DFT results

sinoite (Si$_{2}$N$_{2}$O), Li diffusing interstitially, path: the lowest for long-range travel along one line, charge +1
functional: r2SCAN
remark: not checked against measurements
lowest principal value of the migration dipole tensor, P$_{saddle}$ − ⟨P$_{ground}$⟩ with the ground state averaged over its orientations (positive when it dilates the lattice): 1.6 eV
second-largest eigenvalue of the migration dipole tensor P$_{sad}$ − ⟨P$_{gs}$⟩, ground state averaged over its orientations, positive sign for dilation: 4.3 eV
max. principal value of the migration dipole tensor, transition state minus orientational average of the ground state (> 0 for expansion): 7.0 eV

Au (space group Fm-3m), B migration by the interstitial mechanism, path: the lowest for long-range travel
functional: RPBE
remark: the same calculation in PBEsol missed its lab check
lowest principal value of the migration dipole tensor, P$_{saddle}$ − ⟨P$_{ground}$⟩ with the ground state averaged over its orientations (positive when it dilates the lattice): -2.0 eV
second-largest eigenvalue of the migration dipole tensor P$_{sad}$ − ⟨P$_{gs}$⟩, ground state averaged over its orientations, positive sign for dilation: 4.9 eV
max. principal value of the migration dipole tensor, transition state minus orientational average of the ground state (> 0 for expansion): 4.9 eV

hexagonal La$_{2}$O$_{3}$ (space group P$\bar{3}$m1), Ni diffusing interstitially, path: the lowest for long-range travel within one plane, charge 0
functional: HSE06
remark: not checked against measurements
lowest principal value of the migration dipole tensor, P$_{saddle}$ − ⟨P$_{ground}$⟩ with the ground state averaged over its orientations (positive when it dilates the lattice): -9.7 eV
second-largest eigenvalue of the migration dipole tensor P$_{sad}$ − ⟨P$_{gs}$⟩, ground state averaged over its orientations, positive sign for dilation: -7.7 eV
max. principal value of the migration dipole tensor, transition state minus orientational average of the ground state (> 0 for expansion): 0.7 eV

α-quartz SiO$_{2}$ (space group P3$_{2}$21), Ca diffusing interstitially, path: the lowest for long-range travel along one line, charge +2
functional: HSE06
remark: not checked against measurements
lowest principal value of the migration dipole tensor, P$_{saddle}$ − ⟨P$_{ground}$⟩ with the ground state averaged over its orientations (positive when it dilates the lattice): -2.7 eV
second-largest eigenvalue of the migration dipole tensor P$_{sad}$ − ⟨P$_{gs}$⟩, ground state averaged over its orientations, positive sign for dilation: -0.8 eV
max. principal value of the migration dipole tensor, transition state minus orientational average of the ground state (> 0 for expansion): 3.3 eV

β-Ga2O3 (space group C2/m), Zn migration by the interstitial mechanism, path: the lowest for long-range travel along one line, charge +2
functional: HSE06
remark: a rival form or path lies close; an unconfirmed saddle; not checked against measurements
lowest principal value of the migration dipole tensor, P$_{saddle}$ − ⟨P$_{ground}$⟩ with the ground state averaged over its orientations (positive when it dilates the lattice): -14.9 eV
second-largest eigenvalue of the migration dipole tensor P$_{sad}$ − ⟨P$_{gs}$⟩, ground state averaged over its orientations, positive sign for dilation: -2.8 eV
max. principal value of the migration dipole tensor, transition state minus orientational average of the ground state (> 0 for expansion): 4.7 eV

face-centered cubic Rh, diffusion of the Au$_{\mathrm{Rh}}$-V$_{\mathrm{Rh}}$ complex, path: the lowest for long-range travel
functional: PBEsol
remark: this method missed its lab check
lowest principal value of the migration dipole tensor, P$_{saddle}$ − ⟨P$_{ground}$⟩ with the ground state averaged over its orientations (positive when it dilates the lattice): -1.1 eV
second-largest eigenvalue of the migration dipole tensor P$_{sad}$ − ⟨P$_{gs}$⟩, ground state averaged over its orientations, positive sign for dilation: 2.4 eV
max. principal value of the migration dipole tensor, transition state minus orientational average of the ground state (> 0 for expansion): 14.3 eV

α-Al2O3 (space group R-3c), F migration by the vacancy mechanism, path: the lowest for long-range travel, on O's site, paired with a vacancy of O, charge +1
functional: HSE06
remark: a rival form or path lies close; not checked against measurements
lowest principal value of the migration dipole tensor, P$_{saddle}$ − ⟨P$_{ground}$⟩ with the ground state averaged over its orientations (positive when it dilates the lattice): -2.1 eV
second-largest eigenvalue of the migration dipole tensor P$_{sad}$ − ⟨P$_{gs}$⟩, ground state averaged over its orientations, positive sign for dilation: 6.2 eV
max. principal value of the migration dipole tensor, transition state minus orientational average of the ground state (> 0 for expansion): 10.5 eV

diamond (C), Ge diffusing interstitially, path: the lowest for long-range travel, charge 0
functional: PBEsol
remark: a change of spin could lower the barrier; the same calculation in r2SCAN missed its lab check
lowest principal value of the migration dipole tensor, P$_{saddle}$ − ⟨P$_{ground}$⟩ with the ground state averaged over its orientations (positive when it dilates the lattice): -38.5 eV
second-largest eigenvalue of the migration dipole tensor P$_{sad}$ − ⟨P$_{gs}$⟩, ground state averaged over its orientations, positive sign for dilation: 12.6 eV
max. principal value of the migration dipole tensor, transition state minus orientational average of the ground state (> 0 for expansion): 35.8 eV

W (space group Im-3m), B migration by the interstitial mechanism, path: the lowest for long-range travel
functional: PBEsol
remark: this method missed its lab check
lowest principal value of the migration dipole tensor, P$_{saddle}$ − ⟨P$_{ground}$⟩ with the ground state averaged over its orientations (positive when it dilates the lattice): -12.0 eV
second-largest eigenvalue of the migration dipole tensor P$_{sad}$ − ⟨P$_{gs}$⟩, ground state averaged over its orientations, positive sign for dilation: 8.5 eV
max. principal value of the migration dipole tensor, transition state minus orientational average of the ground state (> 0 for expansion): 8.5 eV

3C-SiC, Cu diffusing interstitially, path: the lowest for long-range travel, charge +1
functional: r2SCAN
remark: not checked against measurements
lowest principal value of the migration dipole tensor, P$_{saddle}$ − ⟨P$_{ground}$⟩ with the ground state averaged over its orientations (positive when it dilates the lattice): -4.3 eV
second-largest eigenvalue of the migration dipole tensor P$_{sad}$ − ⟨P$_{gs}$⟩, ground state averaged over its orientations, positive sign for dilation: 6.2 eV
max. principal value of the migration dipole tensor, transition state minus orientational average of the ground state (> 0 for expansion): 6.2 eV

monoclinic HfO$_{2}$ (space group P2$_{1}$/c), Mg diffusing interstitially, path: the lowest for long-range travel within one plane, charge +2
functional: HSE06
remark: a rival form or path lies close; not checked against measurements
lowest principal value of the migration dipole tensor, P$_{saddle}$ − ⟨P$_{ground}$⟩ with the ground state averaged over its orientations (positive when it dilates the lattice): 7.9 eV
second-largest eigenvalue of the migration dipole tensor P$_{sad}$ − ⟨P$_{gs}$⟩, ground state averaged over its orientations, positive sign for dilation: 16.2 eV
max. principal value of the migration dipole tensor, transition state minus orientational average of the ground state (> 0 for expansion): 21.2 eV

diamond-cubic Ge (space group Fd$\bar{3}$m), Li diffusing interstitially, path: the lowest for long-range travel, charge +1
functional: PBEsol
remark: the same calculation in r2SCAN missed its lab check
lowest principal value of the migration dipole tensor, P$_{saddle}$ − ⟨P$_{ground}$⟩ with the ground state averaged over its orientations (positive when it dilates the lattice): -0.4 eV
second-largest eigenvalue of the migration dipole tensor P$_{sad}$ − ⟨P$_{gs}$⟩, ground state averaged over its orientations, positive sign for dilation: 2.0 eV
max. principal value of the migration dipole tensor, transition state minus orientational average of the ground state (> 0 for expansion): 2.0 eV

hcp Ru (space group P6$_{3}$/mmc), diffusion of the Ge$_{\mathrm{Ru}}$-V$_{\mathrm{Ru}}$ complex, path: the lowest for long-range travel
functional: r2SCAN
remark: a rival form or path lies close; the same calculation in PBEsol missed its lab check
lowest principal value of the migration dipole tensor, P$_{saddle}$ − ⟨P$_{ground}$⟩ with the ground state averaged over its orientations (positive when it dilates the lattice): -0.9 eV
second-largest eigenvalue of the migration dipole tensor P$_{sad}$ − ⟨P$_{gs}$⟩, ground state averaged over its orientations, positive sign for dilation: 2.7 eV
max. principal value of the migration dipole tensor, transition state minus orientational average of the ground state (> 0 for expansion): 12.0 eV

zinc-blende ZnS (space group F$\bar{4}$3m), diffusion of the O$_{\mathrm{S}}$-V$_{\mathrm{S}}$ complex, path: the lowest for long-range travel, charge 0
functional: r2SCAN
remark: a rival form or path lies close; not checked against measurements
lowest principal value of the migration dipole tensor, P$_{saddle}$ − ⟨P$_{ground}$⟩ with the ground state averaged over its orientations (positive when it dilates the lattice): 14.2 eV
second-largest eigenvalue of the migration dipole tensor P$_{sad}$ − ⟨P$_{gs}$⟩, ground state averaged over its orientations, positive sign for dilation: 19.4 eV
max. principal value of the migration dipole tensor, transition state minus orientational average of the ground state (> 0 for expansion): 25.7 eV

rock-salt TiN (space group Fm-3m), In migration by the vacancy mechanism, path: the lowest for long-range travel, on Ti's site, paired with a vacancy of Ti
functional: r2SCAN
remark: a rival form or path lies close; not checked against measurements
lowest principal value of the migration dipole tensor, P$_{saddle}$ − ⟨P$_{ground}$⟩ with the ground state averaged over its orientations (positive when it dilates the lattice): 4.7 eV
second-largest eigenvalue of the migration dipole tensor P$_{sad}$ − ⟨P$_{gs}$⟩, ground state averaged over its orientations, positive sign for dilation: 6.5 eV
max. principal value of the migration dipole tensor, transition state minus orientational average of the ground state (> 0 for expansion): 26.6 eV

wurtzite ZnO (space group P63mc), In migration by the vacancy mechanism, path: the lowest for long-range travel within one plane, on Zn's site, paired with a vacancy of Zn, charge -1
functional: PBEsol
remark: a rival form or path lies close; not checked against measurements
lowest principal value of the migration dipole tensor, P$_{saddle}$ − ⟨P$_{ground}$⟩ with the ground state averaged over its orientations (positive when it dilates the lattice): -2.1 eV
second-largest eigenvalue of the migration dipole tensor P$_{sad}$ − ⟨P$_{gs}$⟩, ground state averaged over its orientations, positive sign for dilation: 0.5 eV
max. principal value of the migration dipole tensor, transition state minus orientational average of the ground state (> 0 for expansion): 5.8 eV

beta-Si3N4 (space group P63/m), Zr migration by the interstitial mechanism, path: the lowest for long-range travel along one line, charge +2
functional: r2SCAN
remark: the supercell may bias an open shell's anisotropy; not checked against measurements
lowest principal value of the migration dipole tensor, P$_{saddle}$ − ⟨P$_{ground}$⟩ with the ground state averaged over its orientations (positive when it dilates the lattice): -4.6 eV
second-largest eigenvalue of the migration dipole tensor P$_{sad}$ − ⟨P$_{gs}$⟩, ground state averaged over its orientations, positive sign for dilation: -2.6 eV
max. principal value of the migration dipole tensor, transition state minus orientational average of the ground state (> 0 for expansion): 5.3 eV

B1 TiC, diffusion of the B$_{\mathrm{C}}$-V$_{\mathrm{C}}$ complex, path: the lowest for long-range travel
functional: r2SCAN
remark: a rival form or path lies close; not checked against measurements
lowest principal value of the migration dipole tensor, P$_{saddle}$ − ⟨P$_{ground}$⟩ with the ground state averaged over its orientations (positive when it dilates the lattice): -7.1 eV
second-largest eigenvalue of the migration dipole tensor P$_{sad}$ − ⟨P$_{gs}$⟩, ground state averaged over its orientations, positive sign for dilation: 3.3 eV
max. principal value of the migration dipole tensor, transition state minus orientational average of the ground state (> 0 for expansion): 25.7 eV

fcc Ir (space group Fm$\bar{3}$m), diffusion of the Ag$_{\mathrm{Ir}}$-V$_{\mathrm{Ir}}$ complex, path: the lowest for long-range travel
functional: PBEsol
remark: this method missed its lab check
lowest principal value of the migration dipole tensor, P$_{saddle}$ − ⟨P$_{ground}$⟩ with the ground state averaged over its orientations (positive when it dilates the lattice): -2.6 eV
second-largest eigenvalue of the migration dipole tensor P$_{sad}$ − ⟨P$_{gs}$⟩, ground state averaged over its orientations, positive sign for dilation: 5.8 eV
max. principal value of the migration dipole tensor, transition state minus orientational average of the ground state (> 0 for expansion): 20.3 eV

B1 N1 (space group F$\bar{4}$3m), diffusion of the Ga$_{\mathrm{B}}$-V$_{\mathrm{B}}$ complex, path: the lowest for long-range travel, charge -3
functional: r2SCAN
remark: not checked against measurements
lowest principal value of the migration dipole tensor, P$_{saddle}$ − ⟨P$_{ground}$⟩ with the ground state averaged over its orientations (positive when it dilates the lattice): -8.2 eV
second-largest eigenvalue of the migration dipole tensor P$_{sad}$ − ⟨P$_{gs}$⟩, ground state averaged over its orientations, positive sign for dilation: -4.0 eV
max. principal value of the migration dipole tensor, transition state minus orientational average of the ground state (> 0 for expansion): 14.5 eV

cubic Sc$_{2}$O$_{3}$ (space group Ia$\bar{3}$), diffusion of the C$_{\mathrm{O}}$-V$_{\mathrm{O}}$ complex, path: the lowest for long-range travel, charge 0
functional: PBEsol
remark: a rival form or path lies close; not checked against measurements
lowest principal value of the migration dipole tensor, P$_{saddle}$ − ⟨P$_{ground}$⟩ with the ground state averaged over its orientations (positive when it dilates the lattice): 6.9 eV
second-largest eigenvalue of the migration dipole tensor P$_{sad}$ − ⟨P$_{gs}$⟩, ground state averaged over its orientations, positive sign for dilation: 12.1 eV
max. principal value of the migration dipole tensor, transition state minus orientational average of the ground state (> 0 for expansion): 20.1 eV

Mo (space group Im-3m), C migration by the interstitial mechanism, path: the lowest for long-range travel
functional: RPBE
remark: the same calculation in PBEsol missed its lab check
lowest principal value of the migration dipole tensor, P$_{saddle}$ − ⟨P$_{ground}$⟩ with the ground state averaged over its orientations (positive when it dilates the lattice): -6.9 eV
second-largest eigenvalue of the migration dipole tensor P$_{sad}$ − ⟨P$_{gs}$⟩, ground state averaged over its orientations, positive sign for dilation: 6.1 eV
max. principal value of the migration dipole tensor, transition state minus orientational average of the ground state (> 0 for expansion): 6.1 eV

anatase (TiO$_{2}$), B diffusing interstitially, path: the lowest for long-range travel, charge +3
functional: r2SCAN
remark: not checked against measurements
lowest principal value of the migration dipole tensor, P$_{saddle}$ − ⟨P$_{ground}$⟩ with the ground state averaged over its orientations (positive when it dilates the lattice): 1.3 eV
second-largest eigenvalue of the migration dipole tensor P$_{sad}$ − ⟨P$_{gs}$⟩, ground state averaged over its orientations, positive sign for dilation: 3.9 eV
max. principal value of the migration dipole tensor, transition state minus orientational average of the ground state (> 0 for expansion): 5.0 eV

hexagonal GaN, Ta diffusing interstitially, path: the lowest for long-range travel within one plane, charge +2
functional: PBEsol
remark: a rival form or path lies close; the supercell may bias an open shell's anisotropy; not checked against measurements
lowest principal value of the migration dipole tensor, P$_{saddle}$ − ⟨P$_{ground}$⟩ with the ground state averaged over its orientations (positive when it dilates the lattice): -5.8 eV
second-largest eigenvalue of the migration dipole tensor P$_{sad}$ − ⟨P$_{gs}$⟩, ground state averaged over its orientations, positive sign for dilation: 0.6 eV
max. principal value of the migration dipole tensor, transition state minus orientational average of the ground state (> 0 for expansion): 11.6 eV

Hf1 O4 Zr1 (space group Pc), Ge diffusing interstitially, an ordered alloy, path: the lowest for long-range travel along one line, charge 0
functional: r2SCAN
remark: a rival form or path lies close; not checked against measurements
lowest principal value of the migration dipole tensor, P$_{saddle}$ − ⟨P$_{ground}$⟩ with the ground state averaged over its orientations (positive when it dilates the lattice): -15.8 eV
second-largest eigenvalue of the migration dipole tensor P$_{sad}$ − ⟨P$_{gs}$⟩, ground state averaged over its orientations, positive sign for dilation: 7.0 eV
max. principal value of the migration dipole tensor, transition state minus orientational average of the ground state (> 0 for expansion): 22.0 eV

cubic In$_{2}$O$_{3}$, diffusion of the C$_{\mathrm{O}}$-V$_{\mathrm{O}}$ complex, path: the lowest for long-range travel, charge 0
functional: PBEsol
remark: depends on the cell's size; a rival form or path lies close; not checked against measurements
lowest principal value of the migration dipole tensor, P$_{saddle}$ − ⟨P$_{ground}$⟩ with the ground state averaged over its orientations (positive when it dilates the lattice): -6.8 eV
second-largest eigenvalue of the migration dipole tensor P$_{sad}$ − ⟨P$_{gs}$⟩, ground state averaged over its orientations, positive sign for dilation: 3.2 eV
max. principal value of the migration dipole tensor, transition state minus orientational average of the ground state (> 0 for expansion): 8.3 eV

orthorhombic NiSi (space group Pnma), diffusion of the Zn$_{\mathrm{Ni}}$-V$_{\mathrm{Ni}}$ complex, path: the lowest for long-range travel along one line
functional: RPBE
remark: a rival form or path lies close; not checked against measurements
lowest principal value of the migration dipole tensor, P$_{saddle}$ − ⟨P$_{ground}$⟩ with the ground state averaged over its orientations (positive when it dilates the lattice): 2.1 eV
second-largest eigenvalue of the migration dipole tensor P$_{sad}$ − ⟨P$_{gs}$⟩, ground state averaged over its orientations, positive sign for dilation: 5.5 eV
max. principal value of the migration dipole tensor, transition state minus orientational average of the ground state (> 0 for expansion): 15.6 eV

cubic Y$_{2}$O$_{3}$ (space group Ia$\bar{3}$), Ge diffusing interstitially, path: the lowest for long-range travel, charge +4
functional: HSE06
remark: not checked against measurements
lowest principal value of the migration dipole tensor, P$_{saddle}$ − ⟨P$_{ground}$⟩ with the ground state averaged over its orientations (positive when it dilates the lattice): -17.0 eV
second-largest eigenvalue of the migration dipole tensor P$_{sad}$ − ⟨P$_{gs}$⟩, ground state averaged over its orientations, positive sign for dilation: -5.1 eV
max. principal value of the migration dipole tensor, transition state minus orientational average of the ground state (> 0 for expansion): 3.6 eV

monoclinic ZrO$_{2}$ (space group P2$_{1}$/c), H diffusing interstitially, path: the lowest for long-range travel within one plane, charge +1
functional: HSE06
remark: a rival form or path lies close; not checked against measurements
lowest principal value of the migration dipole tensor, P$_{saddle}$ − ⟨P$_{ground}$⟩ with the ground state averaged over its orientations (positive when it dilates the lattice): -4.1 eV
second-largest eigenvalue of the migration dipole tensor P$_{sad}$ − ⟨P$_{gs}$⟩, ground state averaged over its orientations, positive sign for dilation: 1.8 eV
max. principal value of the migration dipole tensor, transition state minus orientational average of the ground state (> 0 for expansion): 6.4 eV

C54 TiSi$_{2}$ (space group Fddd), diffusion of the Pt$_{\mathrm{Ti}}$-V$_{\mathrm{Ti}}$ complex, path: the lowest for long-range travel along one line
functional: r2SCAN
remark: a rival form or path lies close; not checked against measurements
lowest principal value of the migration dipole tensor, P$_{saddle}$ − ⟨P$_{ground}$⟩ with the ground state averaged over its orientations (positive when it dilates the lattice): 0.5 eV
second-largest eigenvalue of the migration dipole tensor P$_{sad}$ − ⟨P$_{gs}$⟩, ground state averaged over its orientations, positive sign for dilation: 7.9 eV
max. principal value of the migration dipole tensor, transition state minus orientational average of the ground state (> 0 for expansion): 18.2 eV

rhombohedral LaAlO3 (space group R-3c), Cl migration by the interstitial mechanism, path: the lowest for long-range travel, charge +1
functional: HSE06
remark: rough, as the host's stress is far from linear; a rival form or path lies close; depends on the cell's size; not checked against measurements
lowest principal value of the migration dipole tensor, P$_{saddle}$ − ⟨P$_{ground}$⟩ with the ground state averaged over its orientations (positive when it dilates the lattice): -11.8 eV
second-largest eigenvalue of the migration dipole tensor P$_{sad}$ − ⟨P$_{gs}$⟩, ground state averaged over its orientations, positive sign for dilation: -7.0 eV
max. principal value of the migration dipole tensor, transition state minus orientational average of the ground state (> 0 for expansion): 18.0 eV

alpha-Al, He diffusing interstitially, path: the lowest for long-range travel
functional: RPBE
remark: a rival form or path lies close; the same calculation in PBEsol missed its lab check
lowest principal value of the migration dipole tensor, P$_{saddle}$ − ⟨P$_{ground}$⟩ with the ground state averaged over its orientations (positive when it dilates the lattice): -1.7 eV
second-largest eigenvalue of the migration dipole tensor P$_{sad}$ − ⟨P$_{gs}$⟩, ground state averaged over its orientations, positive sign for dilation: 2.5 eV
max. principal value of the migration dipole tensor, transition state minus orientational average of the ground state (> 0 for expansion): 2.5 eV